First-principles data

| Compound | Symmetry | Case | Theory | Remark | Result |
|---|---|---|---|---|---|
| orthorhombic ordered W0.5Mo0.5Rh | #25 | neutral Mo vacancy, 32-atom cell, from the pure elements | HSE06 | doubtful: it includes the strain energy of another functional's geometry | formation enthalpy 3.07 eV |
| WAlO4 | Cmmm | - | HSE06 | - | N(E) within ~0.4 eV of EF 0.064 states/eV per atom |
| monoclinic titanium tantalum nitride Ti5TaN6 | #12 | neutral Ti vacancy (site 2 of 3), 36-atom cell | WC | - | N(E) within ~0.4 eV of EF 0.388 states/eV per atom |
| Ruddlesden-Popper Al2O7Sm2Sr | - | - | WC | - | largest on-site spin moment 5.077 μ_B |
| rhombohedral zinc indium sulfide Zn2In2S5 | #160 | isolated sheet, 2 layers | vdW-DF-cx | doubtful | work function φ 3.81 eV |
| tetragonal Ca4Ir intermetallic | #141 | (001) surface, 6.1 Å film | vdW-DF3-opt2 | doubtful: it includes the strain energy of another functional's geometry | surface energy 0.56 J m⁻² |
| Mg2Au2Ag | P4/mbm | (101) surface, 11.9 Å film | r2SCAN | - | average nearest-neighbor distance ⟨dNN⟩ 2.705 Å; distance between the top and bottom atomic planes of the slab 10.90 Å; minimum atomic pair distance r_min 2.598 Å |
| tetragonal beryllium copper tin telluride BeCu2SnTe4 | #82 | substitutional S impurity at the Te site, 1 in 16 | r2SCAN | - | cell parameter a 5.987 Å; unit-cell edge length c 11.81 Å; ⟨d⟩ from the doped site to its 4 NNs 2.334 Å; lattice volume change on a per-atom basis -2.261 % |
| PbPo | Fm-3m | neutral Pb vacancy, 32-atom cell | r2SCAN | - | average outward displacement of the defect's nearest neighbors -0.016 Å; largest displacement of a host atom 0.039 Å |
| orthorhombic CaMgPSbSr | #36 | - | HSE06 | - | mean atomic volume 28.6 Å³/atom |
| tetragonal strontium copper rhodium antimonide SrCuRhSb2(100) slab | #129 | 4.5 Å film | PBEsol+DMFT | - | largest screened d-shell local moment in the paramagnetic phase 0.055 μ_B; largest instantaneous d-shell moment m_inst 1.147 μ_B; quasiparticle mass enhancement 1.041 |
| hexagonal UFeGa intermetallic | #189 | - | LDA | - | net magnetic moment μ 0.00 μB/atom |